Calculated properties

Task: estimate the DFT-r2SCAN result for the (101̄0) surface plane of trigonal YPd₂ZnGa₂ (space group P3̄m1) (11.0 Å thick layer).
Answer: specific surface energy 1.57 J m⁻²

Task: estimate the DFT (LDA) result for the (101̄0) surface plane of trigonal CsKNaP (space group P3̄m1) (9.0 Å thick layer).
Answer: specific surface energy 0.41 J m⁻²

Q: What does HSE12s give for the (100) surface plane of monoclinic InPS₂Se₂ (space group C2) (8.8 Å thick layer)?
A: The computed minimum vertical band gap is 2.578 eV.

Q: What does DFT-r2SCAN give for Ag2Pt2AlGa (space group Pm)?
A: The density is 12.40 g/cm^3, the mean NN distance is 2.608 Å, the cell length a is 7.012 Å, the cell parameter along the b axis is 2.843 Å, the c-axis lattice parameter is 9.440 Å and the lattice angle β of the conventional cell is 90.36 degrees.

Task: estimate the DFT-HSE06 result for the (10-11) surface of MgPd6Ga8 (space group R-3) (11.8 Å film).
Answer: density of states within about 0.2 eV of the Fermi energy 0.238 states/eV per atom

Q: What does DFT-r2SCAN give for tetragonal PdCuZnAl (space group P4mm)?
A: The E_f is -0.47 eV per atom.

Task: estimate the DFT-PBEsol result for a tin dopant on a germanium site in tetragonal Ti₂Ge (space group I4/mmm) (1 out of 10).
Answer: density of states within about 0.4 eV of the Fermi energy 0.921 states/eV per atom

Task: estimate the r2SCAN+D4 result for a (11-20) film of In4P3As (about 10 Å thick ({110} on the underlying cubic axes), with Sb for the outermost As).
Answer: E_vac − E_CBM 3.97 eV

Q: What does DFT-HSE06 give for the (110) surface plane of tetragonal HfAlC₂ (space group P4/mmm) (13.5 Å thick layer)?
A: The computed energy gap is 0.00 eV.

Q: What does r2SCAN+D3(BJ)-ATM give for trigonal Zr₆RuTe₂ (space group P31m)?
A: The density of states within about 0.4 eV of the Fermi energy is 0.730 states/eV per atom.

Task: estimate the DFT-PBEsol result for the (110) surface plane of monoclinic Cs₂NbBr₂I₄ (space group C2/m) (13.6 Å thick layer).
Answer: density of states within about 0.2 eV of the Fermi energy 1.076 states/eV per atom

Q: What does r2SCAN+SOC give for a lanthanum dopant on a strontium site (13-fold site) in tetragonal ordered Ba₀.₅Sr₁.₅Zn (space group P4mm) (1 out of 12) (remark: doubtful)?
A: The substitution energy E_sub is 0.02 eV.

Task: estimate the DFT-HSE06 result for a barium dopant on a lanthanum site in monoclinic LaRuSi₂ (space group P2₁/m) (1 out of 8).
Answer: substitution energy E_sub 2.00 eV

Task: estimate the r2SCAN+SOC result for the (001) surface plane of orthorhombic Sc₃Se₂S (space group Immm) (17.1 Å thick layer).
Answer: specific surface energy 0.75 J m⁻²

Task: estimate the DFT-PBEsol result for ScIr2Co (space group C2/m).
Answer: bulk modulus B0 236 GPa

Q: What does HSE12 give for a neutral Te vacancy (site 2 of 2) in a sheet of SiTe2 (24-atom cell)?
A: The valence band maximum below the vacuum level is 5.82 eV.

Q: What does TM give for La6BiSbO6 (space group Cm) (remark: doubtful: it includes the strain energy of another functional's geometry)?
A: The mixing energy relative to La₃BiO₃ and La₃SbO₃ in the C2/m structure is 0.462 meV per atom.

Task: estimate the PBEsol+D3 result for monoclinic AsSe₂ (space group C2/m) (remark: doubtful: it includes the strain energy of another functional's geometry).
Answer: E_f -0.04 eV per atom

Q: What does DFT-HSE06 give for the (110) surface plane of cubic silver astatide (space group F4̄3m) (7.0 Å thick layer)?
A: The computed minimum vertical band gap is 2.341 eV.

Task: estimate the DFT-HSE06 result for the (112̄0) surface plane of rhombohedral Ir₃Co (space group R3̄m) (5.4 Å thick layer).
Answer: computed energy gap 0.00 eV

Q: What does HISS give for monoclinic Sc₂V₂O₇ (space group C2/m) (remark: doubtful: the cells may differ in a second way, such as a distortion that only some of them made, so their differences needn't come from the stated change)?
A: The computed energy gap is 1.63 eV.

Task: estimate the MS0 result for a titanium dopant on a niobium site in cubic ordered Ta₀.₅Nb₀.₅W (space group F4̄3m) (1 out of 8) (remark: doubtful: it includes the strain energy of another functional's geometry).
Answer: substitution energy E_sub 0.17 eV

Q: What does DFT-r2SCAN give for Pt substituting for Au in Au2Cu3 (space group P4/m) (1 in 12)?
A: The substitution energy E_sub is -0.45 eV.

Task: estimate the r2SCAN+rVV10 result for a lead dopant on an indium site (site 2 of 2) in rhombohedral KInCl₃ (space group R3̄) (with 25% lead) (remark: doubtful).
Answer: computed largest Eg near the Fermi energy 1.007 eV